formula, space group, system, theory, result
VSiSb, No. 129, "(100) facet, 3.5 Å film", r2SCAN, average nearest-neighbor distance ⟨d_NN⟩ 2.553 Å; separation of the film's two opposite outermost atomic planes 1.908 Å; shortest interatomic contact 2.425 Å
Ni, R-3m, "(10-11) surface, 10.5 Å film", PBEsol, average nearest-neighbor distance ⟨d_NN⟩ 2.412 Å; separation of the film's two opposite outermost atomic planes 9.086 Å; shortest interatomic contact 2.372 Å
Ga3MnCa3Ge2, -, "(10-10) slab, about 12 Å thick (on the ordered crystal's own axes), with Mg for the outermost Ca", PBEsol, average nearest-neighbor distance ⟨d_NN⟩ 2.720 Å; separation of the outermost nuclei along the surface normal 10.55 Å; first-neighbor distance from a substitutional site to the film's host atoms 2.707 Å
In2AuPt2La3Mg, No. 38, "(110) facet, 8.0 Å film", r2SCAN, average nearest-neighbor distance ⟨d_NN⟩ 2.833 Å; separation of the film's two opposite outermost atomic planes 7.360 Å; shortest interatomic contact 2.635 Å
CoCuS2, -, "(11-20) slab, about 12 Å thick (on the ordered crystal's own axes), with Ni for the outermost Co", PBEsol, average nearest-neighbor distance ⟨d_NN⟩ 2.140 Å; separation of the outermost nuclei along the surface normal 9.843 Å; first-neighbor distance from a substitutional site to the film's host atoms 2.147 Å
Ga2Au3Y, No. 12, "(100) facet, 15.2 Å film", r2SCAN, average nearest-neighbor distance ⟨d_NN⟩ 2.653 Å; separation of the film's two opposite outermost atomic planes 14.38 Å; shortest interatomic contact 2.523 Å
Al6CuNiPt2, No. 8, "(010) facet, 4.1 Å film", r2SCAN, average nearest-neighbor distance ⟨d_NN⟩ 2.469 Å; separation of the film's two opposite outermost atomic planes 2.134 Å; shortest interatomic contact 2.409 Å
Ga2IrRuLa, No. 119, "(100) facet, 4.4 Å film", PBEsol, average nearest-neighbor distance ⟨d_NN⟩ 2.539 Å; separation of the film's two opposite outermost atomic planes 3.166 Å; shortest interatomic contact 2.526 Å
La3Pt2In3, P-62m, "(10-10) surface, 6.7 Å film", r2SCAN, average nearest-neighbor distance ⟨d_NN⟩ 2.868 Å; separation of the film's two opposite outermost atomic planes 5.282 Å; shortest interatomic contact 2.788 Å
Cd2BeSeTe2, No. 119, "(100) facet, 6.4 Å film", HSE06, average nearest-neighbor distance ⟨d_NN⟩ 2.531 Å; separation of the film's two opposite outermost atomic planes 4.768 Å; shortest interatomic contact 2.387 Å
alpha-Sr2VO4, I4/mmm, "(001) surface, 12.6 Å film", r2SCAN, average nearest-neighbor distance ⟨d_NN⟩ 2.115 Å; separation of the film's two opposite outermost atomic planes 10.31 Å; shortest interatomic contact 1.901 Å
Mo4BSi, No. 124, "(101) facet, 9.2 Å film", r2SCAN, average nearest-neighbor distance ⟨d_NN⟩ 2.346 Å; separation of the film's two opposite outermost atomic planes 7.969 Å; shortest interatomic contact 2.221 Å